Simulation summary

With SevenNet-l3i5 (machine-learned potential), we obtain for GeHfO4 (space group F-43m) a polycrystalline longitudinal sound velocity of 5.771 km s⁻¹, a shear sound speed (polycrystalline) of 2.282 km s⁻¹ and an elastic Debye temperature θ$_D$ of 261.1 K.
Calculations on cubic potassium hexafluoropalladate(IV) (K$_2$PdF$_6$) (space group #225) with SevenNet-0+D3(BJ) (machine-learned potential) yield a polycrystalline longitudinal sound velocity of 3.388 km s⁻¹, a shear sound speed (polycrystalline) of 1.721 km s⁻¹ and an elastic Debye temperature θ$_D$ of 228.3 K.